formula & symmetry & method & N(E$_F$) [per eV per atom] \\
\hline
RhPdAuSn & No. 47 & DFT-r2SCAN & 0.30 \\
NbPd$_5$Zn & No. 123 & DFT-r2SCAN & 0.19 \\
Mg$_5$Ag$_4$Ga$_4$ & No. 87 & DFT-r2SCAN & 0.33 \\
CrNi$_6$Rh$_2$ & No. 12 & DFT-r2SCAN & 1.20 \\
Y$_3$Cu$_4$Zn$_2$ & No. 38 & DFT-r2SCAN & 0.64 \\
Ta$_2$Ru$_5$As & No. 55 & DFT-r2SCAN & 0.34 \\
Ca$_3$Pt$_7$B$_2$ & No. 166 & DFT-r2SCAN & 0.19 \\
tetragonal As2 Cu1 Sc1 & I4/mmm & DFT-r2SCAN & 0.19 \\